r²SCAN+rVV10 gives tetragonal Ti$_5$Si$_4$(100) on top of trigonal lanthanum oxysulfide (0001) (remark: this method failed a lab check: work of separation) an ideal work of separation (W$_{sep}$) of 1.88 J m⁻².

r²SCAN predicts that amorphous SiO2/largely crystalline HfO2 with an oxide layer of Sc, at 3.6×10¹⁴ cations/cm² (remark: a learned potential made the glass; this method failed its lab check) has a Vth change of -0.007 V, an added thickness of 1.052 angstrom and a ΔE per cation vs. crystalline oxide of 0.165 eV.

r²SCAN+rVV10 predicts that rhombohedral gallium oxide (0001) on top of graphene (remark: this method missed its lab check) has a film k-value (static, out-of-plane) of 17.8.

r²SCAN+rVV10 predicts that 1L WSSe (S side down) in contact with niobium diselenide has an unrelaxed W$_{sep}$ of 0.303 J m⁻², a sheet-to-surface distance of 3.34 angstrom, a work function Φ of the contact of 5.754 eV and a ΔE$_{vac}$ on adding the sheet of -0.971 eV.